First-principles data

HSE06 run on hexagonal Mg2ZnBN3 in P6_3/mmc, no. 194, neutral boron-site vacancy, simulation box of 42 atoms finished: theoretical energy gap between occupied and unoccupied states = 1.438 eV, total spin magnetic moment of the cell = 1 Bohr magnetons, maximum local spin moment = 0.300 Bohr magnetons
HSE06 run on monoclinic Ga7P3As2Sb2 in Cm, no. 8, germanium replacing gallium (site 3 of 7), 14.3% Ge-doped finished: theoretical energy gap between occupied and unoccupied states = 0.000 eV
HSE06 run on In6AsSb5 in P1, Pb substituting for In (site 3 of 6), 1 in 18 finished: theoretical energy gap between occupied and unoccupied states = 0.000 eV
HSEsol run on HfZrS2Te2, freestanding sheet finished: theoretical energy gap between occupied and unoccupied states = 0.000 eV
r2SCAN run on antifluorite Mg2Ge, vanadium replacing magnesium, 1 out of 32 (remark: doubtful: the run may have ended in a false, metastable or unconverged electronic or spin state) finished: theoretical energy gap between occupied and unoccupied states = 0.000 eV
SG4 run on rhombohedral SnGe12Si in R3m, no. 160, neutral germanium-site vacancy (site 7 of 12), simulation box of 42 atoms finished: theoretical energy gap between occupied and unoccupied states = 0.000 eV
PBEsol run on orthorhombic SiGe in Pmm2, no. 25, magnesium replacing silicon (site 3 of 5), 1 out of 16 finished: theoretical energy gap between occupied and unoccupied states = 0.000 eV
r2SCAN run on monoclinic Pb3Cd2S5 (lead cadmium sulfide) in C2/m, no. 12, gallium replacing lead (site 1 of 2), 1 out of 9 finished: theoretical energy gap between occupied and unoccupied states = 0.000 eV
HISS+SOC run on tetradymite-type Sb2SeTe2 finished: theoretical energy gap between occupied and unoccupied states = 0.126 eV
CAM-B3LYP run on ilmenite-type CaSnO3, rhenium replacing tin, 1 out of 8 finished: theoretical energy gap between occupied and unoccupied states = 5.471 eV, total spin magnetic moment of the cell = 3 Bohr magnetons, maximum local spin moment = 1.812 Bohr magnetons
HSE06 run on orthorhombic Nb8As3P5 in Amm2, no. 38, silicon replacing phosphorus (site 4 of 4), 1 out of 10 finished: theoretical energy gap between occupied and unoccupied states = 0.000 eV
LDA run on monoclinic MgV2O6 (magnesium vanadium oxide) in C2/m, no. 12, selenium replacing vanadium, 1 out of 6 finished: theoretical energy gap between occupied and unoccupied states = 0.297 eV
M08-SO run on trigonal S in P3_221, no. 154, substitutional silver dopant, 1 out of 54 finished: theoretical energy gap between occupied and unoccupied states = 3.358 eV, total spin magnetic moment of the cell = 1 Bohr magnetons, maximum local spin moment = 0.209 Bohr magnetons
PBEsol run on Cu2HgSiSe2Te2 in C2, Br substituting for Te, 1 in 8 finished: theoretical energy gap between occupied and unoccupied states = 0.000 eV
AM05 run on tetragonal HfSe (hafnium selenide) in I4_1md, no. 109, iodine replacing selenium, 1 out of 18 finished: theoretical energy gap between occupied and unoccupied states = 0.000 eV
DD-RSH-CAM run on tetragonal InAl5As6 (indium aluminum arsenide) in P-4m2, no. 115, carbon replacing arsenic (site 2 of 3), 1 out of 12 finished: theoretical energy gap between occupied and unoccupied states = 0.000 eV